[HSE06 hybrid DFT] monoclinic HfO2, Ti_Hf-F_O, charge 0, spin 1/2, on the O site with 3 Hf at a mean 2.08 Å, about C1 symmetry, nucleus: Hf with 7 O at 2.06 to 2.26 Å, 3.33 Å from the atom with the most spin (remark: hardly checked against measurements for such a metal; the isotropic part lacks core polarization): isotropic hyperfine coupling constant of ¹⁷⁷Hf = 8.60 MHz, axial part (A∥ − A_iso)/2 of the ¹⁷⁷Hf hyperfine tensor = 0.25 MHz